LaCo [R-3m] by DFT-HSE06 => formation energy from the elements 0.26 eV per atom
YTaAl [P4/nmm] by r2SCAN+SOC => formation energy from the elements -0.25 eV per atom
Ba4RhAsBr2 [P2/m] by WC => formation energy from the elements -1.46 eV per atom
Ti4PtLi [P4/mmm] by DFT-PBEsol => formation energy from the elements -0.24 eV per atom